Simulation summary

reaction Al(CH3)2Cl2* + Rh(CO)2* → Rh(CH3)(CO)2* + Al(CH3)Cl2* on the Al/Rh-terminated RhAl(110) surface by optB88-vdW//rev-vdW-DF2 (remark: this method puts whole depositions too far uphill) → ΔrE for separately adsorbed species -0.03 eV
reaction CH3C(O)CC(CH2)O* + O* → CH3C(O)CC(CH)O* + OH* on the Ir(211) surface by optB88-vdW//rev-vdW-DF2 (remark: not checked against measurements) → ΔrE for separately adsorbed species 0.10 eV
CH3CCH3_ads → CH3CCH2_ads + H_ads on silicon-terminated TiSi2(111) with the C54 structure by RPBE//rev-vdW-DF2 (remark: not checked against measurements) → ΔrE for separately adsorbed species -0.11 eV
reaction CHCHCHCHCCH* + O* → CHCCHCHCCH* + OH* on the Mo(111) surface by rev-vdW-DF2 (remark: not checked against measurements) → ΔrE for separately adsorbed species -0.44 eV
scission of SiClI* into SiCl* and I* on the (011) face of PtSi terminated by Si (axes b < a < c) by optB88-vdW//rev-vdW-DF2 (remark: not checked against measurements) → ΔrE for separately adsorbed species -0.45 eV
Langmuir–Hinshelwood step cyclo[C(C(CH2)2)CHCHC(CH3)CHCH](a) + O(a) → cyclo[C(C(CH2)2)CCHC(CH3)CHCH](a) + OH(a) over Ru(10-15) by rev-vdW-DF2 (remark: not checked against measurements) → ΔrE for separately adsorbed species 0.24 eV
scission of SiCl4* into SiCl3* and Cl* on the (011) face of IrSi terminated by Si (axes b < a < c) by RPBE//rev-vdW-DF2 (remark: not checked against measurements) → ΔrE for separately adsorbed species -1.31 eV
bare tungsten(110), reaction HfI4 → HfI3* + I* at a full inhibitor layer of pyridine (bound by pyridine → C5H4N* + ½ H2; 4.7 per nm²), 1.48 nm² cell by r²SCAN+rVV10 (remark: not checked against measurements; the inhibitors move aside, over an unknown barrier) → ΔEr for forming the adsorbed products from the non-interacting reactants 0.04 eV
formation of NH2* and OH* from NH3* and O* on Al-terminated γ-TiAl(110) by optB88-vdW//rev-vdW-DF2 (remark: not checked against measurements) → ΔrE for separately adsorbed species 0.69 eV
amorphous SiO2 with 4.1 OH per nm², carrying the product of O-H* + RuCpEt(CO)2 → O-Ru(C5H5)(CO)2* + C2H6, reaction Ru(C5H5)(CO)2* + H2 → RuH(CO)2* + CpH, 1.45 nm² cell by rev-vdW-DF2//r²SCAN+rVV10 (remark: not checked against measurements; one patch of a glass that a learned potential made; other bonds change too; the precursor's own reaction is doubtful; the slab has a lower form) → ΔEr for forming the adsorbed products from the non-interacting reactants 1.04 eV, desorption energy of the gaseous by-product 0.33 eV
bare amorphous HfO2, ligand transfer O* + TiF4 → O-TiF3* + F*, which hands F to a top Hf atom (originally bonded to 5 O), 1.19 nm² cell by rev-vdW-DF2//r²SCAN+rVV10 (remark: not checked against measurements; one patch of a glass that a learned potential made) → reaction energy from the separated reactants to the product -1.92 eV, reaction energy ΔE = E(product) − E(separated reactants), most favorable site found -3.04 eV
clean TiN(100), reaction MoO2Br2 → MoO2Br* + Br* at a full inhibitor layer of acetylacetone (enol) (bound by Hacac → C5H7O2* + ½ H2; 3.4 per nm²), less one molecule per cell,, 1.78 nm² cell by optB88-vdW//r²SCAN+rVV10 (remark: not checked against measurements) → ΔEr for forming the adsorbed products from the non-interacting reactants -4.23 eV
the reaction CH2C* → CH2* + C* on Ni-terminated δ-Ni2Si(100) (axes b < a < c) by rev-vdW-DF2 (remark: not checked against measurements) → ΔrE for separately adsorbed species 1.15 eV
Ti(0001) with 5.1×10¹⁴ cm⁻² Cl adsorbed on the terrace, etch step *TiCl + *Cl → TiCl2(g) (the Ti is an adatom, and takes Cl from the terrace), 1.19 nm² cell by rev-vdW-DF2//r²SCAN+rVV10 (remark: not checked against measurements; its electronic state is in doubt; r2SCAN+rVV10's magnetism here may be an artefact) → ΔE_rxn (to adsorbed products) -0.13 eV, energy change to the adsorbed product in its lowest-energy binding mode found -0.16 eV
amorphous MoO3 with 4.1 OH per nm² (a model of molybdenum's native oxide), reaction [C6H6N]* + MoCl5 → Cl* + [C6H6N]MoCl4 at a full inhibitor layer of aniline (bound by aniline + OH* → C6H6N* + H2O; 2.7 per nm²), 1.46 nm² cell by rev-vdW-DF2//r²SCAN+rVV10 (remark: not checked against measurements; one patch of a glass that a learned potential made) → ΔEr for forming the adsorbed products from the non-interacting reactants 0.12 eV
H loss from SiHN(C(CH3)(NCH(CH3)2))(CH(CH3)2)* on Cu(111) to give SiN(C(CH3)(NCH(CH3)2))(CH(CH3)2)* and H* by rev-vdW-DF2 (remark: not checked against measurements) → ΔrE for separately adsorbed species -0.16 eV
decomposition of chemisorbed or physisorbed Al(CH3)2Cl to surface-bound Al(CH3)2 and Cl on Al/Ni-terminated NiAl(110) by optB88-vdW//rev-vdW-DF2 (remark: this method puts whole depositions too far uphill) → ΔrE for separately adsorbed species 0.27 eV
*Al(CH3)2Cl + *TaCl5 → *Al(CH3)2Cl2 + *TaCl4 on Al-terminated Al3Ta(110) by r²SCAN+rVV10//rev-vdW-DF2 (remark: this method puts whole depositions too far uphill; the program warned about an electronic state) → ΔrE for separately adsorbed species -0.54 eV
Co(NO)_ads → Co_ads + NO_ads on cobalt (0001) by optB88-vdW//rev-vdW-DF2 (remark: this method puts whole depositions too far uphill; a ligand is bound by another atom than usual) → ΔrE for separately adsorbed species -0.06 eV
decomposition of chemisorbed or physisorbed SiH2Cl2 to surface-bound SiH2Cl and Cl on Si/Ti-terminated Ti5Si3(0001) by r²SCAN+rVV10//rev-vdW-DF2 (remark: not checked against measurements; run without spin, with rev-vdW-DF2's change with spin added; the program warned about an electronic state) → ΔrE for separately adsorbed species -1.73 eV
organosilicate glass (SiCOH) with CH3/Si = 1 (Si22C22O33H66 model), reaction Si-CH3 + HF → Si-F + CH4 of one molecule with one Si-CH3 bond, at one 1.86 Å bond picked for a low transition state, with the attacked Si bonded to 2 O and 2 C, and the leaving C to 3 H and 1 Si at angles of 110°, 111° and 112° to the bond by rev-vdW-DF2 on r²SCAN+rVV10 geometries (remark: the same calculation in r2SCAN+rVV10 missed its lab check on reaction energies; the glass is a bond-switching model) → final-state energy relative to the free reactant molecule and pristine glass (by-product in the gas phase, negative if exoergic) -1.55 eV
Ge(100)-(2×1), with one H on each dimer atom, etch step (*Ge)GeF3 + HF(g) → *GeH + GeF4(g) (HF breaking the last Ge-Ge back bond; once the site has reacted with 2 HF), 1.28 nm² cell by RPBE//r²SCAN+rVV10 (remark: not checked against measurements; may include the relief of strain in an etched pit) → ΣE(isolated products) − ΣE(isolated reactants) -0.04 eV, ΔE (separated reactants → adsorbed products) 0.93 eV, desorption energy of the gas-phase product -0.97 eV
conversion of adsorbed Ti(N(CH3)2)2Cl2 and AlH3 species into adsorbed Ti(N(CH3)2)2Cl and AlH3Cl species on Al3Ti(110) with Al termination by optB88-vdW//rev-vdW-DF2 (remark: this method puts whole depositions too far uphill) → ΔrE for separately adsorbed species 0.04 eV
Si(100)-(2×1):H with one H per dimer atom, reaction Si-H* + Ru(cymene)(chd) → Si-Ru(chd)(cymene·H)* (Ru(cymene)(chd) = (1,3-cyclohexadiene)(p-cymene)ruthenium), 1.18 nm² cell by HSE06-D3(BJ)//r²SCAN+rVV10 (remark: not checked against measurements; the product is barely a minimum) → ΔEr for forming the adsorbed products from the non-interacting reactants 0.17 eV
a-SiO_x with x = 1.5 (simulation cell: Si44O66), reaction Si-Si + NH3 → Si-NH2 + H-Si of one molecule with one Si-Si bond, at one 2.34 Å bond picked as typical, with the attacked Si bonded to 2 O and 2 Si, and the leaving Si to 4 Si at angles of 96°, 97° and 104° to the bond by r²SCAN on r²SCAN+rVV10 geometries (remark: the same calculation in r2SCAN+rVV10 missed its lab check on reaction energies; the glass is a bond-switching model) → product-state energy with the free molecule plus empty glass as the zero of energy (negative = more stable) 0.82 eV
amorphous Ta2O5 surface with an OH density of 4.7 nm⁻², reaction [C2H5O]* + Hf(NMe2)4 → NMe2* + [C2H5O]Hf(NMe2)3 (Hf(NMe2)4 = tetrakis(dimethylamido)hafnium) at a full inhibitor layer of ethanol (bound by EtOH + OH* → C2H5O* + H2O; 4.7 per nm²), less one molecule per cell,, 1.27 nm² cell by optB88-vdW//r²SCAN+rVV10 (remark: not checked against measurements; in the adsorbed product the ligand only bridges to the surface; one patch of a glass that a learned potential made; the slab has a lower form) → ΔEr for forming the adsorbed products from the non-interacting reactants -1.88 eV
amorphous Si3N4 with 4.3×10¹⁴ cm⁻² NH2 and 4.3×10¹⁴ cm⁻² NH, reaction N-H* + SiH(NMe2)3 → N-Si(NMe2)3* + H2 (SiH(NMe2)3 = tris(dimethylamino)silane), 1.16 nm² cell by optB88-vdW//r²SCAN+rVV10 (remark: not checked against measurements; its edge-sharing tetrahedra may be unusually reactive; one patch of a glass that a learned potential made; the slab has a lower form) → ΔEr for forming the adsorbed products from the non-interacting reactants -1.30 eV, ΔEr for non-interacting reactants going to non-interacting products -1.30 eV
reaction Rh(acac)3* + H* → Rh(acac)2* + Hacac* on Si-terminated MnP-type RhSi(011) (axes b < a < c), Hacac: acetylacetone (enol), acac: acetylacetonate by r²SCAN+rVV10//rev-vdW-DF2 (remark: this method puts whole depositions too far uphill) → ΔrE for separately adsorbed species -2.78 eV
hydroxylated α-Al2O3 substrate, (0001) face, bridging OH site density 15.3 nm⁻², reaction O-H* + O-WCl4* → (O)2WCl3* + HCl (later ligand exchange; following O-H* + WCl5 → O-WCl4* + HCl; the grafted W is bonded to one O of the surface), 1.37 nm² cell by RPBE//r²SCAN+rVV10 (remark: not checked against measurements) → ΔE_rxn (separated products) 0.43 eV, ΔE_rxn (separated products, best site found) 0.25 eV, reaction energy with products still adsorbed 0.36 eV, desorption energy of the gaseous product 0.08 eV
cyclo[CCHCHCHCHCH]* → cyclo[CCCHCHCHCH]* + H* on Rh(211) by optB88-vdW//rev-vdW-DF2 (remark: not checked against measurements) → ΔrE for separately adsorbed species 0.15 eV
*TaCl5 + *SiI3 → *TaCl4 + *SiClI3 on Si-terminated TaSi2(10-12) by rev-vdW-DF2 (remark: this method puts whole depositions too far uphill) → ΔrE for separately adsorbed species 0.99 eV
bare cubic TaN(100), distorted, reaction MoO2Cl2 → MoOCl2* + O*, 1.54 nm² cell by rev-vdW-DF2//r²SCAN+rVV10 (remark: not checked against measurements; a structure isn't fully relaxed; its electronic state is in doubt; other bonds change too; the ideal slab's distortion is peculiar to this cell; the product is barely a minimum) → ΔEr for forming the adsorbed products from the non-interacting reactants -4.59 eV